Computed values

[EAM (force field)] CoAu (P4/nmm, no. 129) (remark: without LO-TO splitting): highest optical phonon frequency at Γ = 245 1/cm
[GGA-PBEsol] Al4GaNAs4 (I-4) (remark: without LO-TO splitting): highest optical phonon frequency at Γ = 574 1/cm
[r²SCAN] Cs2Cd2SnTe4 (C2/m), -2% uniaxial strain along [100] (remark: without LO-TO splitting): highest optical phonon frequency at Γ = 161 1/cm
[GGA-PBEsol] cooperite (platinum monosulfide), -4.5% (100) biaxial strain, out-of-plane dimension fixed (remark: without LO-TO splitting): highest optical phonon frequency at Γ = 563 1/cm
[r2SCAN+rVV10] CaMgRb2I6 (Pm, no. 6) (remark: without LO-TO splitting): highest optical phonon frequency at Γ = 235 1/cm
[r²SCAN] Cd2GeTe4 (I-4, no. 82) (remark: without LO-TO splitting): highest optical phonon frequency at Γ = 232 1/cm
[HISS] LaTiIr2Ga (I-4m2, no. 119) (remark: without LO-TO splitting): highest optical phonon frequency at Γ = 276 1/cm
[HSE] VSi2 (Fddd) (remark: without LO-TO splitting): highest optical phonon frequency at Γ = 509 1/cm
[PET-OMat-S (machine-learned potential)] Ge5STe4 (R3m) (remark: without LO-TO splitting): highest optical phonon frequency at Γ = 273 1/cm
[HSE] LaScSe2 (R3m, no. 160) (remark: without LO-TO splitting): highest optical phonon frequency at Γ = 240 1/cm
[r²SCAN] ordered Hg0.25Cd0.75O (Pmmm, no. 47), ε_[010] = -1.5%, uniaxial (remark: without LO-TO splitting): highest optical phonon frequency at Γ = 412 1/cm
[GGA-PBEsol] SrPdCl6 (R-3m, no. 166) (remark: without LO-TO splitting): highest optical phonon frequency at Γ = 324 1/cm
[GGA-PBEsol] Zr3Si4C7 (R3m, no. 160) (remark: without LO-TO splitting): highest optical phonon frequency at Γ = 840 1/cm
[GGA-PBEsol] MnIrO3 (R-3, no. 148) (remark: not the ground state; without LO-TO splitting): highest optical phonon frequency at Γ = 571 1/cm
[HSE] Si2CGe (P63mc) (remark: without LO-TO splitting): highest optical phonon frequency at Γ = 747 1/cm
[PET-OMAD-S (machine-learned potential)] Ba3Al2MoO9 (P-3m1), at 2 GPa (remark: without LO-TO splitting): highest optical phonon frequency at Γ = 735 1/cm